First-principles data

Calculations on a (110) slab of Sr3Zn3Ga (No. 2) (8.4 Å thick film) with DFT-PBEsol yield a work function of 2.51 eV. Calculations on a (110) slab of Au8Ag (No. 139) (12.2 Å thick film) with DFT-PBEsol yield a work function of 5.14 eV. With MGGAC, we obtain for the (010) surface of Ta2W4Mo (Cm) (11.2 Å film) a work function of 4.87 eV. With DFT-PBEsol, we obtain for a (110) slab of TiAu2Cu (No. 123) (4.2 Å thick film) a work function of 4.52 eV. With DFT-PBEsol, we obtain for a (001) surface slab of RhPt3In (thickness ≈ 8 Å, indexed as {110} in the underlying tetragonal cell, Cd substituted for the outermost In) a work function of 5.15 eV. Calculations on a (001) surface slab of Sc3GeS2 (film thickness ~11 Å, {110}-oriented with respect to the parent cubic axes, Y in place of the outermost Sc) with HSE12s yield a work function of 2.14 eV. Calculations on a (0001) slab of Ta4Mo3 (No. 166) (13.1 Å thick film) with DFT-PBEsol yield a work function of 3.81 eV. With DFT-HSE06, we obtain for a (110) slab of YSc4Ir5 (No. 123) (9.1 Å thick film) a work function of 4.05 eV.